TASK run on N (P63/mmc), +2% biaxial strain in the (0001) plane (remark: doubtful) finished: hole eff. mass (directional harmonic avg.) = 3.470 m_0
MS-B86bl run on SnPtO4 (P2/m) (remark: doubtful: the gap is so narrow that the bands may be inverted) finished: hole eff. mass (directional harmonic avg.) = 1.698 m_0